Computed values

Sn$_3$Si$_2$ (space group #8), neutral Sn-site vacancy (site 1 of 6), 30-atom host supercell
functional: MS1
DOS within ~0.4 eV of E$_F$: 0.226 states/eV per atom

ScHfZr2 (space group P4/mmm), neutral Zr-on-Hf antisite, 32-atom cell
functional: vdW-DF-cx
DOS within ~0.4 eV of E$_F$: 1.454 states/eV per atom

Zn$_2$Pd$_9$V (space group #123), neutral Pd-site vacancy (site 3 of 4), 48-atom host supercell
functional: HSE06
DOS within ~0.4 eV of E$_F$: 0.567 states/eV per atom

Mn$_3$TeO$_8$ (space group #3), neutral Mn-site vacancy (site 3 of 3), 24-atom host supercell
functional: r2SCAN
DOS within ~0.4 eV of E$_F$: 0.086 states/eV per atom
spin polarisation near the Fermi level: 98.25 %
total spin magnetic moment of the cell: 15 μ_B
maximum local spin moment: 2.716 μ_B

Cu$_4$PtTa (space group #216), Ni-on-Cu substitution, x_Ni = 25%
functional: HISS
remark: doubtful: the average over energy may be far from the value at the Fermi level itself, and can even change the other way
DOS within ~0.4 eV of E$_F$: 0.234 states/eV per atom

Zn2Ga3In3 (space group C2/m)
functional: r2SCAN
DOS within ~0.4 eV of E$_F$: 0.369 states/eV per atom

BiIn$_2$LiS$_2$ (space group #119)
functional: PBEsol
DOS within ~0.4 eV of E$_F$: 0.129 states/eV per atom
arithmetic mean of the Voigt and Reuss shear moduli: 12.93 GPa
VRH Young's modulus: 34.47 GPa
elastic stiffness constant C$_{11}$: 69.08 GPa
elastic stiffness constant C$_{12}$: 29.80 GPa
elastic stiffness constant C$_{13}$: 30.72 GPa

FeRuCaSi$_2$ (space group #119), Ni-on-Fe substitution, 1 out of 5
functional: TM
DOS within ~0.4 eV of E$_F$: 0.567 states/eV per atom
spin polarisation near the Fermi level: -28.24 %
total spin magnetic moment of the cell: 7.259 μ_B
maximum local spin moment: 1.866 μ_B

ε-Al$_8$Fe$_5$, Ti-on-Fe substitution (12-fold site), 1 out of 10
functional: LDA
DOS within ~0.4 eV of E$_F$: 0.671 states/eV per atom
spin polarisation near the Fermi level: -39.41 %
total spin magnetic moment of the cell: 9.994 μ_B
maximum local spin moment: 1.570 μ_B

rhombohedral Ni$_3$C, O-on-C substitution, 1 out of 8
functional: HSE06
DOS within ~0.4 eV of E$_F$: 0.350 states/eV per atom

fluorite-type Sn$_2$Pt, Lu-on-Sn substitution, 1 out of 16
functional: r2SCAN
DOS within ~0.4 eV of E$_F$: 0.323 states/eV per atom

Co2Ga2Ge (space group P-3m1), Tl substituting for Ga, 1 in 12
functional: HSE06
DOS within ~0.4 eV of E$_F$: 0.453 states/eV per atom

PdTi$_8$Si$_2$Sb$_4$ (space group #5), neutral Si self-interstitial, 30-atom host supercell
functional: r²SCAN+D3(BJ)-ATM
DOS within ~0.4 eV of E$_F$: 0.679 states/eV per atom

NbZr$_5$CN$_5$ (space group #123), Sb-on-Nb substitution, 1 out of 4
functional: r²SCAN+SOC
DOS within ~0.4 eV of E$_F$: 0.278 states/eV per atom

BiGaIn$_6$ (space group #123)
functional: vdW-DF3-opt1
DOS within ~0.4 eV of E$_F$: 0.453 states/eV per atom

PdTe$_2$ (space group #164)
functional: HSEsol
DOS within ~0.4 eV of E$_F$: 0.390 states/eV per atom

AuFe$_4$Ti (space group #216)
functional: PBEsol
DOS within ~0.4 eV of E$_F$: 0.988 states/eV per atom
spin polarisation near the Fermi level: -22.13 %
maximum local spin moment: 1.820 μ_B

NbB$_2$ (space group #164), O-on-B substitution, 1 out of 36
functional: r2SCAN
DOS within ~0.4 eV of E$_F$: 0.312 states/eV per atom

AlNb$_4$C$_3$ MAX phase
functional: HSE06
DOS within ~0.4 eV of E$_F$: 0.252 states/eV per atom

Ti$_4$N (space group #65), C-on-N substitution, 1 out of 6
functional: r²SCAN+D3(BJ)
DOS within ~0.4 eV of E$_F$: 0.780 states/eV per atom

PtRhScMg (space group #216), neutral antisite Sc on the Rh sublattice, 32-atom host supercell
functional: v2-sregTM
DOS within ~0.4 eV of E$_F$: 0.417 states/eV per atom

Ni$_2$Co (space group #71)
functional: r2SCAN
DOS within ~0.4 eV of E$_F$: 0.898 states/eV per atom
spin polarisation near the Fermi level: -69.63 %
maximum local spin moment: 2.022 μ_B

NbTi$_2$HfN$_4$ (space group #99), neutral Ti-site vacancy (site 1 of 2), 32-atom host supercell
functional: rev-vdW-DF2
DOS within ~0.4 eV of E$_F$: 0.390 states/eV per atom

CoVTa (space group #46)
functional: HSEsol
DOS within ~0.4 eV of E$_F$: 0.670 states/eV per atom
alloy formation enthalpy from the I4/mcm parent compounds Ta$_2$Co and V$_2$Co: 33.28 meV per atom